Calculations on the neutral N interstitial (Nᵢ) in iron antimonide (FeSb₄) (space group C222₁) (30-atom supercell) with r²SCAN yield a max. displacement of host atoms of 0.425 Å.
Calculations on a (110)-cut slab of La₂Sc intermetallic (approximately 10 Å thick) with GGA-PBEsol yield a DOS within ~0.2 eV of E_F of 1.804 states/eV per atom.
With GGA-PBEsol, we obtain for a (112̄0)-cut slab of LaAg₂Zn intermetallic (approximately 11 Å thick, indexed in the unit cell of the ordered structure) an a of 5.490 Å, a lattice parameter b of 7.145 Å, an average nearest-neighbor distance ⟨d_NN⟩ of 2.796 Å and a thickness t measured between outermost atomic centres of 9.116 Å.
With rVV10, we obtain for a nanosheet of strontium magnesium bismuth iodide (SrMgBiI) (space group R3̄m) (N = 2 layers) an E_vac − E_CBM of 3.80 eV.